Calculated properties

[r2SCAN] monoclinic La₄Pd₅Pt₂ in P2/m: Drude plasma frequency = 2.81 eV, Fermi velocity vF (rms) = 3.52 ×10⁵ m/s, λ × ρ0 = 25.1 ×10⁻¹⁶ Ω m², ωp,min = 2.62 eV, ħω_p (max) = 3.16 eV, ρλ along the most favorable axis = 20.9 ×10⁻¹⁶ Ω m²
[r2SCAN] cubic NTi₃Zn₂ in P4₁32: bulk elastic modulus = 155 GPa
[r2SCAN] Y2Ir3CuGa4 in P-4m2: elastic constant C11 = 148 GPa, elastic constant C12 = 129 GPa, elastic constant C13 = 135 GPa, elastic constant C33 = 188 GPa, elastic constant C44 = 44.7 GPa, elastic constant C66 = 41.9 GPa
[r2SCAN] orthorhombic CaIn₄Ni₂Sr in Amm2: interband contribution to ε2 at 3 eV = 14, interband contribution to ε2 at 5 eV = 5.6